First-principles data

Within PET-OMat-S (machine-learned potential), B20 CoSi (+1% equibiaxial strain in (001)) is found to have an E(ε) − E(0) of 2.554 meV atom⁻¹ and a direction-averaged in-plane stress σip (positive for tension) of 3.709 GPa.
Within LDA, TiPbO3 in P4mm, No. 99 (+3.6% biaxial strain in (100), no Poisson relaxation) is found to have an E(ε) − E(0) of 22.17 meV atom⁻¹ and a direction-averaged in-plane stress σip (positive for tension) of 7.661 GPa.
Within vdW-DF-C09, MoSnS4 in P-6m2, No. 187 (+1.2% equibiaxial strain in (0001)) is found to have an E(ε) − E(0) of 3.892 meV atom⁻¹ and a direction-averaged in-plane stress σip (positive for tension) of 2.595 GPa.
Within PET-OMat-S (machine-learned potential), FeCo2Ni in P4/mmm (+2% uniaxial strain along [100], other dimensions held) is found to have an E(ε) − E(0) of 3.204 meV atom⁻¹ and a uniaxial stress (tension positive) of 4.582 GPa.